Ba2HgAsSb (100) surface in P21/m, thickness t = 15.3 Å by HSE06 hybrid DFT -> surface energy 0.28 J/m2
Zr3Mo3N4 in R32 by MS-PBEl -> DOS near EF (about ±0.4 eV) 0.482 states/eV per atom
La3TiBi5 in P63/mcm, Ca-for-La substitution, 1 in every 12 substituted by HSE12 -> DOS near EF (about ±0.4 eV) 0.252 states/eV per atom
In2PBi in I-42d by DFT-LDA -> theoretical band gap Eg 0.00 eV
Zr2CoGa in P21/m by GGA-PBEsol (remark: without LO-TO splitting) -> highest-frequency Γ mode without LO–TO splitting 236 cm⁻¹
LaScCu4 in P6/mmm by BEEF-vdW -> DOS near EF (about ±0.4 eV) 0.738 states/eV per atom
La4Co3PdGe4N4 in I-42m by r2SCAN meta-GGA -> theoretical band gap Eg 0.00 eV
Ga3AlP2As2 in Cmm2, O-for-P substitution, 1 in every 8 substituted by GGA-PBEsol -> theoretical largest energy gap near the Fermi level 0.202 eV, theoretical HOMO-LUMO energy gap ΔEHL 0.000 eV
Sc5Se4 in I4/m by r2SCAN meta-GGA -> lattice parameter a 10.53 Å, c-axis lattice parameter 3.768 Å
palladium sulfate in C2/c, Te-for-S substitution, 1 in every 8 substituted by DSH -> theoretical largest energy gap near the Fermi level 5.121 eV, theoretical HOMO-LUMO energy gap ΔEHL 5.121 eV
ZrTiTe3 (100) surface in P21/m, thickness t = 13.5 Å by r2SCAN meta-GGA -> work function φ 4.99 eV
CrCo8 in I4/mmm by PBEsol+DMFT -> long-time d-shell moment in the paramagnet (maximum over sites) 0.613 μ_B, max. d-shell μ_inst 2.289 μ_B
LaAu4 (001) surface in I4/mmm, thickness t = 9.7 Å by optB86b-vdW (remark: doubtful: it includes the strain energy of another functional's geometry) -> surface energy 1.03 J/m2
Hf3S2SeTe3 in Cm, two-dimensional crystal, 2L by HSE06+D3(BJ) (remark: doubtful) -> theoretical band gap Eg 0.22 eV
vanadium monosulfide in P-6m2 by GGA-PBEsol -> lattice parameter a 3.107 Å, c-axis lattice parameter 3.044 Å, density ρ 5.414 g cm⁻³, mean nearest-neighbor separation 2.353 Å, minimum interatomic distance 2.353 Å; vs measured: VS (phase not stated): density = 4.89 g/cm³
CuGeF6 in P-1, neutral missing F atom (site 2 of 3), supercell size: 32 atoms, reference: pure elements by r2SCAN meta-GGA -> defect formation energy 3.79 eV
Pd9ZnBi2 in P4/mmm by optB88-vdW -> DOS near EF (about ±0.4 eV) 0.501 states/eV per atom
infinite-layer CaCuO2, Ru-for-Cu substitution, 1 in every 8 substituted by r2SCAN meta-GGA (remark: doubtful) -> DOS near EF (about ±0.4 eV) 0.134 states/eV per atom, electron spin polarization in an energy window around EF -41.98 %, cell spin magnetic moment 3.654 μ_B
Sc2ZrAlC in P4/mmm by r2SCAN meta-GGA -> DOS near EF (about ±0.4 eV) 0.383 states/eV per atom
MoPd12 in Im-3 by r2SCAN meta-GGA -> lattice parameter a 7.382 Å, density ρ 11.34 g cm⁻³, mean nearest-neighbor separation 2.644 Å, minimum interatomic distance 2.644 Å
InGaAs2 in R-3m, Tl substituting for Ga, 1 in 7 by GGA-PBEsol -> lattice parameter a 3.923 Å, mean dopant–neighbour distance over the 6 closest atoms 2.878 Å, relative change in volume per atom 2.033 %
Hf2NiCu3Al2 (11-20) surface in P3m1, thickness t = 10.4 Å by HSE06 hybrid DFT -> work function φ 4.52 eV
ScTi2Al4 in I4/mmm by TASK -> DOS near EF (about ±0.4 eV) 0.727 states/eV per atom
VB3 in C2/m, (001) surface, 11.0 Å film by r2SCAN+rVV10 -> work function φ 4.47 eV